Relaxed structures from a DFT study of Sb substituting for Si at the coincidence interface of Si-terminated CoSi2(111) with Ti(0001)

They can include metastable forms and reference structures, such as a clean host or a free molecule. Learned potentials proposed many of the starting structures, and made any amorphous part.

A slab (Co35SbSi69Ti48, net moment 12.3 μB), relaxed in r2SCAN with the first 33 atoms held:
153
Lattice="9.3964 3.255 0 -7.5171 6.51 0 0 0 35.7" pbc="T T F"
Ti -2.58 3.977 13.349
Ti -0.26 5.552 13.349
Ti -2.784 6.773 13.349
Ti 3.94 2.814 13.506
Ti 2.346 4.963 13.506
Ti 5.004 5.27 13.506
Ti 0.183 2.941 13.698
Ti -5.062 4.899 13.698
Ti -0.744 8.462 13.698
Ti 1.878 1.007 14.305
Ti 7.6 4.387 14.305
Ti 1.812 7.653 14.305
Si -1.721 3.299 15.64
Si 1.962 3.299 15.58
Si 5.573 3.314 15.58
Si -3.801 6.369 15.64
Si 3.755 6.434 15.58
Si -0.102 6.635 15.64
Si 0.005 0.009 15.672
Co 3.778 2.088 16.165
Co -1.875 5.434 16.181
Co 1.797 5.467 16.165
Co 5.714 5.493 16.165
Co 0.105 2.149 16.272
Co -5.709 5.362 16.272
Co -0.02 8.791 16.272
Si 3.763 4.349 17.016
Si 1.924 1.046 17.115
Si -3.763 4.343 17.086
Si 0.015 4.344 17.086
Si 7.544 4.408 17.115
Si -1.876 7.615 17.086
Si 1.822 7.593 17.115
Sb -0.855 2.299 5.205
Ti 6.641 3.422 5.886
Ti 2.887 6.667 6.329
Ti 0.052 7.135 6.348
Ti 1.939 9.386 6.374
Ti 3.895 3.972 6.541
Ti 0.868 4.4 6.545
Ti -1.847 4.839 6.548
Ti -4.711 5.67 6.506
Ti 5.83 6.014 6.482
Ti -2.756 7.782 6.48
Ti 1.793 1.825 6.552
Ti -1.177 1.314 7.847
Ti -0.979 8.6 8.396
Ti 2.61 5.162 8.63
Ti 4.473 7.226 8.572
Ti 1.695 7.742 8.577
Ti 3.452 2.415 8.721
Ti -0.316 5.774 8.7
Ti -3.073 6.233 8.676
Ti -5.948 6.806 8.8
Ti 5.548 4.553 8.861
Ti 0.721 2.983 8.972
Ti -2.193 3.571 9.073
Ti 8.516 3.222 10.108
Ti -2.487 8.213 10.938
Ti 0.981 4.658 11.047
Ti 3.752 4.25 11.056
Ti -1.819 5.367 11.131
Ti 5.31 6.53 11.084
Ti -4.637 5.968 11.211
Ti 0.086 7.367 11.236
Ti -0.881 2.493 11.273
Ti 2.675 7.145 11.363
Ti 1.978 2 11.452
Ti 6.441 4.001 11.551
Ti -7.457 6.474 12.497
Si 3.77 2.167 18.546
Si -1.874 5.434 18.546
Si 1.873 5.436 18.545
Si 5.65 5.444 18.546
Si 0.029 2.181 18.591
Si -5.645 5.413 18.589
Si -0.008 8.706 18.59
Co -3.752 4.348 19.347
Co 3.764 4.349 19.281
Co 0.005 4.356 19.347
Co 1.906 1.087 19.364
Co 7.518 4.367 19.361
Co -1.878 7.598 19.351
Co 1.867 7.588 19.366
Si 0.005 0.007 20.122
Si -1.874 3.276 20.121
Si 1.891 3.267 20.113
Si 5.636 3.266 20.113
Si -3.744 6.509 20.132
Si -0.007 6.513 20.135
Si 3.762 6.51 20.115
Si 3.766 4.349 21.62
Si 1.886 1.092 21.663
Si -3.754 4.345 21.652
Si 7.524 4.349 21.658
Si 0.009 4.353 21.652
Si -1.877 7.602 21.657
Si 1.88 7.602 21.665
Co 0.005 0.007 22.423
Co -1.87 3.263 22.408
Co 1.892 3.266 22.413
Co 5.64 3.264 22.413
Co -3.757 6.512 22.43
Co 0.003 6.52 22.436
Co 3.761 6.512 22.418
Si 0.009 2.179 23.167
Si 3.765 2.176 23.178
Si -5.636 5.426 23.187
Si -1.876 5.428 23.172
Si 1.883 5.43 23.184
Si 5.644 5.432 23.164
Si 0.002 8.69 23.187
Si -1.874 3.261 24.7
Si 1.891 3.261 24.718
Si 5.64 3.256 24.718
Si -7.507 6.51 24.727
Si -3.755 6.519 24.727
Si 0.005 6.524 24.737
Si 3.756 6.512 24.726
Co 0.009 2.178 25.463
Co 3.764 2.175 25.489
Co -5.625 5.424 25.498
Co -1.879 5.429 25.47
Co 1.876 5.423 25.497
Co 5.644 5.426 25.462
Co 0.003 8.696 25.5
Si 7.528 4.357 26.249
Si 1.88 1.086 26.261
Si -3.745 4.333 26.252
Si -0.007 4.339 26.251
Si 3.764 4.348 26.258
Si -1.87 7.596 26.263
Si 1.883 7.597 26.255
Si 0.019 2.167 27.753
Si 3.763 2.174 27.786
Si -5.594 5.4 27.8
Si -1.876 5.445 27.76
Si 1.838 5.407 27.8
Si 5.63 5.42 27.753
Si 0.007 8.734 27.802
Co -3.707 4.311 28.528
Co -0.046 4.315 28.526
Co 3.752 4.346 28.546
Co 7.526 4.402 28.526
Co 1.882 7.597 28.53
Co 1.888 1.076 28.55
Co -1.868 7.609 28.552
Si 1.89 3.254 29.171
Si 5.637 3.256 29.173
Si -3.754 6.518 29.175
Si 0.018 6.526 29.159
Si 3.742 6.519 29.158
Si 1.891 9.745 29.16

A slab (Co35Si70Ti48, net moment 13.9 μB), relaxed in r2SCAN with the first 33 atoms held:
153
Lattice="9.3964 3.255 0 -7.5171 6.51 0 0 0 35.7" pbc="T T F"
Ti -2.58 3.977 13.349
Ti -0.26 5.552 13.349
Ti -2.784 6.773 13.349
Ti 3.94 2.814 13.506
Ti 2.346 4.963 13.506
Ti 5.004 5.27 13.506
Ti 0.183 2.941 13.698
Ti -5.062 4.899 13.698
Ti -0.744 8.462 13.698
Ti 1.878 1.007 14.305
Ti 7.6 4.387 14.305
Ti 1.812 7.653 14.305
Si -1.721 3.299 15.64
Si 1.962 3.299 15.58
Si 5.573 3.314 15.58
Si -3.801 6.369 15.64
Si 3.755 6.434 15.58
Si -0.102 6.635 15.64
Si 0.005 0.009 15.672
Co 3.778 2.088 16.165
Co -1.875 5.434 16.181
Co 1.797 5.467 16.165
Co 5.714 5.493 16.165
Co 0.105 2.149 16.272
Co -5.709 5.362 16.272
Co -0.02 8.791 16.272
Si 3.763 4.349 17.016
Si 1.924 1.046 17.115
Si -3.763 4.343 17.086
Si 0.015 4.344 17.086
Si 7.544 4.408 17.115
Si -1.876 7.615 17.086
Si 1.822 7.593 17.115
Ti 3.798 4.326 6.538
Ti 0.962 4.8 6.521
Ti -1.851 5.385 6.525
Ti 5.619 6.493 6.51
Ti -2.755 8.136 6.533
Ti 1.908 2.095 6.582
Ti -0.928 2.603 6.635
Ti 6.661 3.802 6.636
Ti -4.71 5.974 6.558
Ti 2.773 7.064 6.615
Ti 0.076 7.582 6.613
Ti 1.89 9.732 6.815
Ti -2.16 3.749 8.742
Ti -0.277 5.954 8.741
Ti -3.117 6.473 8.728
Ti 4.413 7.568 8.733
Ti 3.429 2.704 8.768
Ti 0.65 3.212 8.773
Ti 5.382 4.815 8.793
Ti 2.56 5.427 8.758
Ti -1.222 8.651 8.784
Ti -5.904 7.051 8.94
Ti 1.614 8.106 9.018
Ti 8.165 4.275 9.053
Ti 4.8 1.696 11.084
Ti 3.744 4.323 11.12
Ti 0.947 4.707 11.073
Ti -1.892 5.407 11.125
Ti 5.475 6.561 11.075
Ti -4.694 6.002 11.285
Ti 0.038 7.532 11.315
Ti -1.076 2.668 11.352
Ti 1.906 2.115 11.459
Ti 6.563 3.812 11.451
Ti 2.73 7.008 11.485
Ti 9.376 3.247 12.193
Si 3.77 2.168 18.545
Si -1.874 5.434 18.546
Si 1.871 5.435 18.545
Si 5.65 5.445 18.545
Si 0.029 2.182 18.59
Si -5.643 5.413 18.59
Si -0.009 8.709 18.59
Co -3.749 4.348 19.35
Co 3.763 4.349 19.281
Co 0.003 4.354 19.35
Co -1.878 7.6 19.35
Co 1.906 1.087 19.363
Co 7.517 4.371 19.363
Co 1.867 7.588 19.363
Si 0.005 0.008 20.119
Si -1.873 3.276 20.13
Si 1.891 3.267 20.111
Si 5.636 3.268 20.111
Si -3.743 6.51 20.13
Si -0.007 6.513 20.13
Si 3.763 6.511 20.111
Si 3.764 4.35 21.619
Si 1.886 1.092 21.662
Si -3.753 4.346 21.656
Si 0.007 4.352 21.657
Si 7.522 4.354 21.662
Si -1.878 7.605 21.657
Si 1.88 7.603 21.663
Co 0.004 0.009 22.416
Co -1.871 3.265 22.427
Co 1.89 3.265 22.409
Co 5.638 3.267 22.409
Co -3.756 6.514 22.427
Co 0.001 6.521 22.427
Co 3.762 6.512 22.409
Si 0.009 2.178 23.175
Si 3.763 2.177 23.172
Si -5.637 5.427 23.175
Si -1.876 5.432 23.181
Si 1.882 5.431 23.172
Si 5.64 5.433 23.172
Si 0 8.692 23.175
Si 0.003 0.006 24.72
Si -1.876 3.262 24.728
Si 1.883 3.262 24.718
Si 5.639 3.261 24.718
Si -3.756 6.514 24.728
Si 0.001 6.516 24.728
Si 3.761 6.514 24.718
Co 0.005 2.176 25.476
Co 3.761 2.175 25.474
Co -5.636 5.427 25.476
Co -1.878 5.43 25.483
Co 1.881 5.43 25.475
Co 5.64 5.43 25.474
Co 0.001 8.687 25.477
Si 1.883 1.087 26.261
Si -3.756 4.342 26.264
Si 0.004 4.343 26.264
Si 3.762 4.343 26.259
Si 7.521 4.344 26.262
Si -1.876 7.6 26.264
Si 1.881 7.598 26.263
Si 0.002 2.174 27.779
Si 3.76 2.174 27.777
Si -5.638 5.429 27.779
Si -1.878 5.429 27.783
Si 1.88 5.43 27.778
Si 5.639 5.429 27.778
Si 0.001 8.686 27.779
Co 1.882 1.087 28.549
Co 3.76 4.343 28.546
Co 7.519 4.344 28.549
Co -3.757 4.342 28.551
Co 0.003 4.343 28.551
Co -1.878 7.599 28.551
Co 1.88 7.598 28.55
Si 0.002 0.003 29.205
Si -1.877 3.258 29.205
Si 1.882 3.257 29.203
Si 5.639 3.259 29.203
Si -3.757 6.512 29.205
Si 0.001 6.513 29.205
Si 3.759 6.513 29.203

A slab (Co35SbSi69Ti48, net moment 16.5 μB), relaxed in r2SCAN with the first 33 atoms held:
153
Lattice="9.3964 3.255 0 -7.5171 6.51 0 0 0 35.7" pbc="T T F"
Ti -2.58 3.977 13.349
Ti -0.26 5.552 13.349
Ti -2.784 6.773 13.349
Ti 3.94 2.814 13.506
Ti 2.346 4.963 13.506
Ti 5.004 5.27 13.506
Ti 0.183 2.941 13.698
Ti -5.062 4.899 13.698
Ti -0.744 8.462 13.698
Ti 1.878 1.007 14.305
Ti 7.6 4.387 14.305
Ti 1.812 7.653 14.305
Si -1.721 3.299 15.64
Si 1.962 3.299 15.58
Si 5.573 3.314 15.58
Si -3.801 6.369 15.64
Si 3.755 6.434 15.58
Si -0.102 6.635 15.64
Si 0.005 0.009 15.672
Co 3.778 2.088 16.165
Co -1.875 5.434 16.181
Co 1.797 5.467 16.165
Co 5.714 5.493 16.165
Co 0.105 2.149 16.272
Co -5.709 5.362 16.272
Co -0.02 8.791 16.272
Si 3.763 4.349 17.016
Si 1.924 1.046 17.115
Si -3.763 4.343 17.086
Si 0.015 4.344 17.086
Si 7.544 4.408 17.115
Si -1.876 7.615 17.086
Si 1.822 7.593 17.115
Ti 4.734 1.671 6.499
Ti 3.749 4.349 6.507
Ti 0.939 4.837 6.498
Ti -1.89 5.437 6.534
Ti 5.574 6.544 6.501
Ti 1.867 2.108 6.63
Ti -0.967 2.667 6.588
Ti 6.63 3.841 6.624
Ti -4.752 6.022 6.595
Ti 2.751 7.101 6.628
Ti 0.052 7.621 6.587
Ti -0.009 0.012 6.834
Ti -2.219 3.788 8.726
Ti 5.326 4.862 8.75
Ti -0.295 5.974 8.724
Ti -3.152 6.547 8.729
Ti 6.253 2.178 8.759
Ti 3.404 2.729 8.752
Ti 0.616 3.271 8.761
Ti -5.018 4.349 8.767
Ti 2.518 5.46 8.751
Ti 1.537 0.59 9.035
Ti 8.109 4.321 9.024
Ti 1.596 8.144 9.025
Ti 4.79 1.747 11.082
Ti 3.758 4.35 11.1
Ti 0.986 4.761 11.081
Ti -1.879 5.435 11.13
Ti 5.498 6.545 11.083
Ti -0.974 2.745 11.266
Ti -4.662 5.997 11.268
Ti -0.004 7.563 11.265
Ti 1.919 2.116 11.48
Ti 6.618 3.874 11.48
Ti 2.741 7.065 11.48
Ti 0.002 0.012 12.129
Si 3.77 2.167 18.545
Si -1.874 5.434 18.547
Si 1.873 5.435 18.545
Si 5.651 5.444 18.546
Si 0.03 2.181 18.592
Si -5.644 5.413 18.59
Si -0.008 8.707 18.59
Co -3.75 4.348 19.348
Co 3.764 4.348 19.28
Co 0.005 4.354 19.348
Co 1.907 1.086 19.363
Co 7.518 4.369 19.362
Co -1.877 7.599 19.35
Co 1.867 7.588 19.364
Si 0.006 0.007 20.12
Si -1.873 3.276 20.122
Si 1.892 3.266 20.111
Si 5.636 3.267 20.111
Si -3.742 6.51 20.13
Si -0.007 6.513 20.131
Si 3.763 6.509 20.111
Si 3.763 4.348 21.62
Si 1.889 1.091 21.663
Si -3.752 4.345 21.656
Si 0.007 4.351 21.656
Si 7.524 4.353 21.662
Si -1.877 7.606 21.657
Si 1.881 7.603 21.664
Co 0.006 0.009 22.417
Co -1.87 3.264 22.415
Co 1.889 3.264 22.409
Co 5.639 3.27 22.409
Co -3.752 6.512 22.426
Co 0.001 6.52 22.428
Co 3.763 6.511 22.41
Si 0.007 2.178 23.181
Si 3.765 2.177 23.172
Si -5.636 5.426 23.176
Si -1.875 5.428 23.186
Si 1.883 5.429 23.173
Si 5.644 5.434 23.177
Si 0.001 8.692 23.176
Si 0 0.008 24.722
Si -1.874 3.262 24.709
Si 1.88 3.26 24.717
Si 5.642 3.264 24.717
Si -3.751 6.511 24.727
Si 0.002 6.512 24.73
Si 3.766 6.516 24.72
Co -0.001 2.18 25.484
Co 3.763 2.175 25.471
Co -5.635 5.431 25.474
Co -1.876 5.421 25.491
Co 1.886 5.427 25.473
Co 5.649 5.434 25.482
Co 0 8.684 25.476
Si 1.882 1.089 26.259
Si -3.759 4.345 26.275
Si 0.009 4.344 26.276
Si 3.766 4.344 26.257
Si 7.523 4.34 26.274
Si -1.875 7.597 26.261
Si 1.883 7.598 26.259
Si 0.003 2.174 27.776
Si 3.762 2.174 27.77
Si -5.631 5.428 27.774
Si -1.875 5.429 27.779
Si 1.88 5.427 27.773
Si 5.642 5.43 27.774
Si 0.002 8.688 27.774
Co 1.874 1.091 28.549
Co 3.771 4.349 28.546
Co 1.883 7.598 28.546
Co 7.52 4.321 28.568
Co -3.774 4.354 28.568
Co 0.025 4.353 28.569
Co -1.875 7.588 28.551
Si 5.624 3.239 29.183
Si 1.91 3.251 29.182
Si -7.499 6.497 29.185
Si -3.762 6.537 29.185
Si 0.01 6.533 29.186
Si 3.741 6.508 29.183
Sb -1.875 3.257 29.77
